Computed values

| compound | space group | case | theory | remark | substitutional energy [eV] |
|---|---|---|---|---|---|
| RhPt3 | I4/mmm | Au substituting for Rh, 1 in 8 | r2SCAN+rVV10 | - | 0.5 |
| MgZn<sub>3</sub>S<sub>4</sub> | P-43m, cubic | Cl<sub>S</sub>, 1 in 16 | HSE06 hybrid DFT | doubtful: it includes the strain energy of another functional's geometry | 2.1 |
| ZnN<sub>6</sub> | P1, triclinic | P<sub>N</sub> (site 5 of 8), 1 in 24 | DFT (PBEsol) | doubtful: the cell isn't fully relaxed | 0.8 |
| Hf<sub>3</sub>Ge<sub>2</sub> | P4/mbm, tetragonal | Na<sub>Ge</sub>, 1 in 12 | DFT (PBEsol) | - | 4.8 |
| Ta<sub>2</sub>Ru<sub>3</sub>Co<sub>3</sub> | P-4m2, tetragonal | Zr<sub>Ta</sub> (next to 8 Co and 4 Ru), 1 in 8 | DFT (PBEsol) | - | 0.3 |
| InAlP2 | Cm | Se substituting for P (site 1 of 6), 1 in 18 | mBEEF | doubtful: it includes the strain energy of another functional's geometry | 0.8 |
| Ti<sub>6</sub>Pt<sub>7</sub>Al<sub>16</sub> | Fm-3m, cubic | Hf<sub>Ti</sub>, 1 in 6 | HSE06 hybrid DFT | - | -0.3 |
| Co<sub>2</sub>AgAl<sub>4</sub> | R3m, rhombohedral | Mn<sub>Co</sub> (3-fold site), 1 in 8 | r2SCAN meta-GGA | doubtful: it includes the strain energy of another functional's geometry | -0.3 |
| Ba<sub>3</sub>Sn<sub>5</sub> | Cmcm, orthorhombic | Ca<sub>Ba</sub> (10-fold site), 1 in 12 | SevenNet-0 (machine-learned potential) | - | 0.5 |
| SnGe4 | Cm | Bi substituting for Sn (site 1 of 2), 1 in 6 | mBEEF | doubtful: it includes the strain energy of another functional's geometry | 1.0 |
| Sn5Ge2Si5 | P1 | Pb substituting for Sn (site 1 of 5), 1 in 10 | HSE06 hybrid DFT | doubtful: it includes the strain energy of another functional's geometry | 0.6 |
| BaTiO<sub>3</sub> | Amm2, orthorhombic | Te<sub>Ti</sub>, 1 in 6 | DFT (PBEsol) | - | 7.2 |
| Ca<sub>2</sub>Cu<sub>3</sub>Ge | P6<sub>3</sub>/mmc, hexagonal | Sn<sub>Ge</sub>, 1 in 6 | r2SCAN+D3(BJ)-ATM | - | 0.2 |
| BaNb<sub>4</sub>O<sub>6</sub> | P4/mmm, tetragonal | H<sub>O</sub> (6-fold site), 1 in 24 | r2SCAN meta-GGA | - | 4.3 |
| Ba5La3S8 | R-3m | Cs substituting for Ba (site 2 of 3), 1 in 10 | r2SCAN+SOC | doubtful: it includes the strain energy of another functional's geometry | 1.9 |
| HfTi2GeO8 | Cm | Zr substituting for Ti (5-fold site), 1 in 6 | AM05 | doubtful: it includes the strain energy of another functional's geometry | -1.0 |